DFT results

With MACE-MPA-0+D3(BJ) (machine-learned potential), we obtain for CaZn3Ta4N4O8 in P-42m (remark: doubtful: the cell and its end members may not have kept one structure) an energy of mixing from CaTaNO2 and ZnTaNO2 in the I4/mcm structure of 5.561 meV/atom.